Task: estimate the r²SCAN result for a (011)-oriented surface of orthorhombic Cu2GeSe3 in Imm2 (a half-occupied layer of Cu termination above Se and Cu).
Answer: work function Φ 4.5 eV

Q: What does r²SCAN give for a (001)-oriented surface of tetragonal HoMn2Ge2 in I4/mmm (Ge termination above 2 Mn)?
A: The work function Φ is 4.9 eV.

Task: estimate the r²SCAN result for a (100)-oriented surface of tetragonal MnCoAl2 in P4/mmm (2 Al termination above MnCo).
Answer: work function Φ 3.4 eV

Q: What does r²SCAN give for a (100)-oriented surface of perovskite LiNiH3 (LiH termination above NiH2)?
A: The work function Φ is 2.7 eV.